Cs3Ho2ScTe6 [C2/m]; r2SCAN+rVV10 shifted to the HSE06 gap; long-wavelength refractive index: 2.51; high-frequency dielectric constant ε<sub>∞</sub>: 6.28; real refractive index (589 nm): 2.83; static electronic birefringence: 0.126; 589 nm birefringence: 0.257; direct optical absorption onset E<sub>onset</sub> at 1 μm⁻¹: 2.58 eV
Na<sub>2</sub>AgNiO<sub>4</sub> [No. 10]; r2SCAN+U shifted to the HSE06 gap; long-wavelength refractive index: 2.43; high-frequency dielectric constant ε<sub>∞</sub>: 5.90; real refractive index (589 nm): 3.10; static electronic birefringence: 0.802; 589 nm birefringence: 1.264; direct optical absorption onset E<sub>onset</sub> at 1 μm⁻¹: 1.93 eV
ZnBeSi2O6 [Ibam]; r2SCAN shifted to the HSE06 gap; long-wavelength refractive index: 1.56; high-frequency dielectric constant ε<sub>∞</sub>: 2.45; real refractive index (589 nm): 1.58; static electronic birefringence: 0.042; 589 nm birefringence: 0.044; Abbe number V<sub>d</sub>: 76
Na<sub>3</sub>Ca<sub>3</sub>InP<sub>4</sub> [No. 186]; r2SCAN shifted to the HSE06 gap; long-wavelength refractive index: 2.61; high-frequency dielectric constant ε<sub>∞</sub>: 6.83; real refractive index (589 nm): 2.94; static electronic birefringence: 0.037; 589 nm birefringence: 0.058; direct optical absorption onset E<sub>onset</sub> at 1 μm⁻¹: 1.92 eV
DyAl<sub>3</sub>Cl<sub>12</sub> [No. 151]; r2SCAN+rVV10 shifted to the HSE06 gap; long-wavelength refractive index: 1.63; high-frequency dielectric constant ε<sub>∞</sub>: 2.66; real refractive index (589 nm): 1.65; static electronic birefringence: 0.009; 589 nm birefringence: 0.009; Abbe number V<sub>d</sub>: 48
Ac3Cu2RhO9 [C2/m]; r2SCAN shifted to the HSE06 gap; long-wavelength refractive index: 3.61; high-frequency dielectric constant ε<sub>∞</sub>: 13.0; real refractive index (589 nm): 2.82; static electronic birefringence: 0.641; 589 nm birefringence: 1.434; direct optical absorption onset E<sub>onset</sub> at 1 μm⁻¹: 1.22 eV
Na<sub>6</sub>WO<sub>6</sub> [No. 148]; r2SCAN shifted to the HSE06 gap; long-wavelength refractive index: 1.81; high-frequency dielectric constant ε<sub>∞</sub>: 3.27; real refractive index (589 nm): 1.86; static electronic birefringence: 0.038; 589 nm birefringence: 0.044; Abbe number V<sub>d</sub>: 22
GaH2Br5 [P1]; r2SCAN+rVV10 shifted to the HSE06 gap; long-wavelength refractive index: 1.82; high-frequency dielectric constant ε<sub>∞</sub>: 3.33; real refractive index (589 nm): 1.86; static electronic birefringence: 0.153; 589 nm birefringence: 0.164; Abbe number V<sub>d</sub>: 30
CaCoF<sub>5</sub> [No. 12]; r2SCAN+U shifted to the HSE06 gap; long-wavelength refractive index: 1.50; high-frequency dielectric constant ε<sub>∞</sub>: 2.24; real refractive index (589 nm): 1.52; static electronic birefringence: 0.092; 589 nm birefringence: 0.104; Abbe number V<sub>d</sub>: 34
NaYb(CO3)F2 [Pnma]; r2SCAN shifted to the HSE06 gap; long-wavelength refractive index: 1.56; high-frequency dielectric constant ε<sub>∞</sub>: 2.43; real refractive index (589 nm): 1.57; static electronic birefringence: 0.194; 589 nm birefringence: 0.218; Abbe number V<sub>d</sub>: 44
GAB [No. 155]; r2SCAN shifted to the HSE06 gap; long-wavelength refractive index: 1.68; high-frequency dielectric constant ε<sub>∞</sub>: 2.81; real refractive index (589 nm): 1.69; static electronic birefringence: 0.054; 589 nm birefringence: 0.055; Abbe number V<sub>d</sub>: 99
K2HgUI6 [R3]; r2SCAN+U shifted to the HSE06 gap; long-wavelength refractive index: 1.86; high-frequency dielectric constant ε<sub>∞</sub>: 3.48; real refractive index (589 nm): 2.09; static electronic birefringence: 0.016; 589 nm birefringence: 0.020; direct optical absorption onset E<sub>onset</sub> at 1 μm⁻¹: 2.04 eV